{"compound": "Ag₃Ir₂", "space_group": "#166", "method": "r²SCAN", "N(E) within ~0.2 eV of EF [states/eV per atom]": 0.821}